Computed values

- the gas-phase dissociative electron attachment e⁻ + WO(NMe2)2 → WO(NMe2) + NMe2⁻: ωB97M-V//ωB97X-D3(BJ) (remark: not checked against measurements) thermochemical threshold at 0 K 3.74 eV
- the gas-phase ion-pair formation e⁻ + BH(CO) → BH⁻ + CO⁺ + e⁻: r²SCAN-D4//ωB97X-D3(BJ) (remark: not checked against measurements) thermochemical threshold at 0 K 16.15 eV
- gas-phase dissociative electron attachment e⁻ + MgH(OEt) → MgH⁻ + OEt: ωB97M-V//ωB97X-D3(BJ) (remark: not checked against measurements; a structure keeps a stray imaginary mode) thermochemical threshold at 0 K 3.30 eV
- gas-phase dissociative electron attachment e⁻ + AlCl3(NHMe2) → AlCl2(NHMe2)⁻ + Cl: B2GP-PLYP-D3(BJ)//ωB97X-D3(BJ) (remark: not checked against measurements) thermochemical threshold at 0 K 4.15 eV
- the gas-phase dissociative ionization e⁻ + MoCl5(AsH3) → MoCl4(AsH3) + Cl⁺ + 2 e⁻: PBE0-D3(BJ)//ωB97X-D3(BJ) (remark: not checked against measurements) thermochemical threshold at 0 K 14.78 eV
- gas-phase dissociative ionization e⁻ + 1,4-C6H4(NH2)2 → C6H7N2⁺ (SMILES [NH]c1ccc(N)cc1) + H + 2 e⁻, parent molecule: 1,4-diaminobenzene: CCSD(T)//ωB97X-D3(BJ) thermochemical threshold at 0 K 10.23 eV
- dissociative (e,2e) reaction of gas-phase TiO(OH)2 leading to neutral Ti(OH)2 and the O⁺ ion: PBE0-D3(BJ)//ωB97X-D3(BJ) (remark: not checked against measurements) thermochemical threshold at 0 K 20.43 eV
- dissociative attachment process e + SiCl3(SH) → Cl + SiCl2(SH)⁻ in the gas phase: ωB97M-V//ωB97X-D3(BJ) (remark: not checked against measurements) thermochemical threshold at 0 K 1.92 eV
- electron-induced fragmentation of gas-phase ZrF into F⁺, a neutral zirconium atom and 2 outgoing electrons: r²SCAN-D4//ωB97X-D3(BJ) (remark: not checked against measurements; a ground state's spin is unsure; an atom's spin-orbit lowering may be too small) thermochemical threshold at 0 K 24.02 eV
- electron attachment to an isolated Ge(OAc)2 molecule with dissociation into neutral Ge(OAc) and the OAc⁻ anion: B2GP-PLYP-D3(BJ)//ωB97X-D3(BJ) (remark: not checked against measurements) thermochemical threshold at 0 K 1.00 eV
- gas-phase dissociative ionization e⁻ + WCp(CO)2 → W(CO)2 + Cp⁺ + 2 e⁻: r²SCAN-D4//ωB97X-D3(BJ) (remark: not checked against measurements; a ground state's spin is unsure) thermochemical threshold at 0 K 12.83 eV
- the gas-phase ion-pair formation e⁻ + GaH(OMe) → GaH⁺ + OCH3⁻ + e⁻: CCSD(T)//ωB97X-D3(BJ) (remark: not checked against measurements) thermochemical threshold at 0 K 9.31 eV
- dissociative electron attachment to gas-phase SiH2Br yielding H⁻ and SiHBr: B2GP-PLYP-D3(BJ)//ωB97X-D3(BJ) (remark: not checked against measurements) thermochemical threshold at 0 K 1.99 eV
- gas-phase dissociative ionization e⁻ + ZnMe(NEt2) → Zn(NEt2) + CH3⁺ + 2 e⁻: PBE0-D3(BJ)//ωB97X-D3(BJ) (remark: not checked against measurements) thermochemical threshold at 0 K 13.18 eV
- gas-phase dissociative ionization e⁻ + TeCl(NMe2) → Te(NMe2)⁺ + Cl + 2 e⁻: PBE0-D3(BJ)//ωB97X-D3(BJ) (remark: not checked against measurements) thermochemical threshold at 0 K 10.24 eV
- gas-phase dissociative ionization e⁻ + Rh(allyl)2 → Rh(allyl) + allyl⁺ + 2 e⁻: ωB97M-V//ωB97X-D3(BJ) (remark: not checked against measurements) thermochemical threshold at 0 K 10.51 eV
- gas-phase dissociative ionization e⁻ + Si(CH2Ph)(OMe)3 → Si(CH2Ph)(OMe)2 + OCH3⁺ (rearranged) + 2 e⁻: r²SCAN-D4//ωB97X-D3(BJ) (remark: not checked against measurements) thermochemical threshold at 0 K 12.32 eV
- gas-phase electron-impact dissociative ionization e + InF(NH2) → InF⁺ + NH2 + 2e: B2GP-PLYP-D3(BJ)//ωB97X-D3(BJ) (remark: not checked against measurements) thermochemical threshold at 0 K 10.81 eV
- dissociative attachment process e + RuOI2 → I + RuOI⁻ in the gas phase: PBE0-D3(BJ)//ωB97X-D3(BJ) (remark: not checked against measurements; a ground state's spin is unsure) thermochemical threshold at 0 K -0.13 eV
- gas-phase dissociative ionization e⁻ + Hf(tBu)Cl3 → Hf(tBu)Cl2⁺ (rearranged) + Cl + 2 e⁻: PBE0-D3(BJ)//ωB97X-D3(BJ) (remark: not checked against measurements) thermochemical threshold at 0 K 11.82 eV
- gas-phase electron-impact dissociative ionization SiH(SiH3)2 + e⁻ → SiH3⁺ + SiH3SiH + 2e⁻: ωB97M-V//ωB97X-D3(BJ) (remark: not checked against measurements) thermochemical threshold at 0 K 10.43 eV
- gas-phase electron-impact dissociative ionization e + SiH(CF3) → SiH⁺ + CF3 + 2e: ωB97M-V//ωB97X-D3(BJ) (remark: not checked against measurements) thermochemical threshold at 0 K 10.87 eV
- H⁻ + NCl2⁺ ion-pair channel of gas-phase NHCl2 under electron impact: CCSD(T)//ωB97X-D3(BJ) (remark: not checked against measurements) thermochemical threshold at 0 K 12.65 eV
- dissociative electron attachment to gas-phase SiHClI2 yielding H⁻ and SiClI2: r²SCAN-D4//ωB97X-D3(BJ) (remark: not checked against measurements) thermochemical threshold at 0 K 2.74 eV